formula & space group & case & method & remark & energy of formation [eV/atom] & experimental value \\
\hline
In2B2N3As & P-6m2 & - & rev-vdW-DF2 & - & 0.61 & - \\
rock-salt vanadium(II) oxide & - & - & LDA & not the ground state; doubtful & -1.85 & formation enthalpy = -431 kJ/mol (298 K) \\
orthorhombic WVO$_{4}$ & Cmmm & - & LAK & doubtful: it includes the strain energy of another functional's geometry & -2.50 & - \\
orthorhombic Ga$_{8}$P$_{3}$As$_{5}$ & Amm2 & - & PET-OMat-S (machine-learned potential) & - & -0.36 & - \\
Sr2ZrSnO6 & Amm2 & - & LDA & doubtful: it includes the strain energy of another functional's geometry & -3.15 & - \\
cubic PtIrSi & F-43m & - & PBEsol & doubtful: it includes the strain energy of another functional's geometry & -0.68 & - \\
orthorhombic Sc$_{3}$TaO$_{7}$ & C222$_{1}$ & - & r2SCAN & doubtful: it includes the strain energy of another functional's geometry & -3.59 & - \\
monoclinic GaIn$_{3}$O$_{6}$ & Cm & - & PBEsol & doubtful: it includes the strain energy of another functional's geometry & -1.59 & - \\
orthorhombic TiWSi$_{4}$ & Amm2 & - & SevenNet-0 (machine-learned potential) & - & -0.43 & - \\
cubic W$_{2}$Cu & Fm-3m & - & PBE & - & 1.08 & - \\
Mg2NiZn7O10 & Cm & - & PBE+U & - & -1.95 & - \\
LiPd4PBi2 & P4/mmm & - & MACE-MPA-0 (machine-learned potential) & - & -0.26 & - \\
Sr2Mg3As2O2 & I4/mmm & - & PBEsol & - & -1.73 & - \\
TaSnPt2Te8 & P2/m & - & r2SCAN+rVV10 & doubtful: it includes the strain energy of another functional's geometry & -0.28 & - \\
W3SeO12 & P4 & - & PBEsol & - & -1.69 & - \\
rhombohedral CuAlAsI & R3m & - & PBE+D3(BJ) & - & -0.02 & - \\
monoclinic TiTaVSi$_{6}$ & P2 & - & PBEsol & - & -0.61 & - \\
SnSi2CGe2 & P3m1 & - & PBE & doubtful: the cell's symmetry or starting geometry may have kept it from a lower structure & 0.50 & - \\
hexagonal Au$_{3}$Cu$_{3}$Sn$_{2}$ & P-6m2 & - & PBE & - & 0.00 & - \\
trigonal SnPb$_{2}$CGe$_{2}$ & P3m1 & - & optB86b-vdW & - & 0.70 & - \\
tetragonal Ga$_{2}$AlPAs$_{2}$ & I-4m2 & - & PET-OMAD-S (machine-learned potential) & - & -0.37 & - \\
tetragonal BaCaHf$_{2}$O$_{6}$ & P4/mmm & - & r2SCAN & doubtful: it includes the strain energy of another functional's geometry & -3.65 & - \\
MoTi$_{2}$CN$_{2}$ & #164 & - & MACE-MPA-0 (machine-learned potential) & - & -1.10 & - \\
orthorhombic MnFe$_{3}$Pt$_{2}$Ni$_{2}$ & Pmmm & - & PBE & doubtful: it includes the strain energy of another functional's geometry & -0.09 & - \\
orthorhombic LaCoCu & Pnma & - & PBE & - & -0.03 & - \\
rhombohedral Mg$_{2}$AsCl & R3m & - & PBE+D3(BJ) & - & -0.85 & - \\
TaNbCo4 & F-43m & spins ferromagnetic & PBE & doubtful: it includes the strain energy of another functional's geometry & -0.17 & - \\
monoclinic Co$_{3}$SnP$_{4}$O$_{16}$ & Pm & - & PBE+U & - & -2.20 & - \\
BaPd2CS & P4mm & - & PBEsol & - & -0.23 & - \\
Ge2CO6 & C222 & - & SevenNet-l3i5 (machine-learned potential) & - & -1.26 & - \\
Co3PtGeSi3 & Pm & - & MACE-MPA-0 (machine-learned potential) & - & -0.50 & - \\
tetragonal Li$_{2}$Be$_{2}$CTe & P4mm & - & PBE & - & -0.09 & - \\